First-principles data

Task: estimate the HSE06 result for a Si dangling bond (backed by three O) with added H near the interface of SiO2 on Si0.75Ge0.25(110) strained to Si (4.3 Å into the amorphous SiO2 from interface 2) (remark: one site in one model; a lower structure may be missing; this method missed its lab check).
Answer: E_bind of H (isolated-atom reference, positive = stable against loss of the atom), same charge 0 with and without the atom 4.25 eV, binding energy relative to an isolated H atom (positive if bound) with the Fermi level at the valence band maximum of Si0.75Ge0.25 3.68 eV, binding energy relative to an isolated H atom with the Fermi level at midgap of Si0.75Ge0.25 (positive = bound) 4.12 eV and hydrogen binding energy referenced to the isolated atom in the n-type limit (Fermi energy at the CBM of Si0.75Ge0.25, positive if favorable) 4.25 eV

Task: estimate the rev-vdW-DF2 result for the reaction CH2NH2* → CH2NH* + H* on Co/Si-terminated CoSi2(110) (remark: this method missed its lab check).
Answer: reaction barrier measured from the adsorbed reactant 0.82 eV